zinc blende gallium arsenide, hydrogen at an interstitial site adjacent to gallium on the arsenic site (H_i–Ga_As), net spin 0 μB at charge +1 and 1 μB at charge 0 by r²SCAN (remark: the spin is unsure; such values missed their lab check) → relaxation energy (charge +1, from the geometry of charge 0) 0.06 eV, Huang Rhys factor (charge +1, from the geometry of charge 0) 3.8, effective phonon energy (charge +1, along the +1/0 configuration coordinate) 12 meV, relaxation energy (charge 0, from the geometry of charge +1) 0.10 eV, Huang Rhys factor (charge 0, from the geometry of charge +1) 5.0, effective phonon energy (charge 0, along the +1/0 configuration coordinate) 18 meV
sapphire (aluminum oxide), vacant oxygen site adjacent to yttrium on the aluminum site (VO–YAl), net spin 0 μB at charge 0 and 1 μB at charge -1 by r²SCAN (remark: such values missed their lab check) → relaxation energy (charge 0, from the geometry of charge -1) 1.23 eV, Huang Rhys factor (charge 0, from the geometry of charge -1) 23, effective phonon energy (charge 0, along the 0/-1 configuration coordinate) 44 meV, relaxation energy (charge -1, from the geometry of charge 0) 1.25 eV, Huang Rhys factor (charge -1, from the geometry of charge 0) 22, effective phonon energy (charge -1, along the 0/-1 configuration coordinate) 45 meV
wurtzite ZnO in P63mc, As on O's site, net spin 1 μB at charge 0 and 0 μB at charge -1 by DD-r2SCAN (remark: such values missed their lab check) → relaxation energy (charge 0, from the geometry of charge -1) 0.65 eV, Huang Rhys factor (charge 0, from the geometry of charge -1) 20, effective phonon energy (charge 0, along the 0/-1 configuration coordinate) 25 meV, relaxation energy (charge -1, from the geometry of charge 0) 0.66 eV, Huang Rhys factor (charge -1, from the geometry of charge 0) 20, effective phonon energy (charge -1, along the 0/-1 configuration coordinate) 26 meV
cubic yttria in No. 206, cobalt on the yttrium site (CoY), on the Y site with 6 O neighbours at a mean 2.28 Å, net spin 3 μB at charge +1 and 4 μB at charge 0, in a metastable form at charge +1 by r²SCAN (remark: the same atoms are lower as another defect; from an extrapolated curve; such values missed their lab check) → relaxation energy (charge +1, from the geometry of charge 0) 0.90 eV, Huang Rhys factor (charge +1, from the geometry of charge 0) 20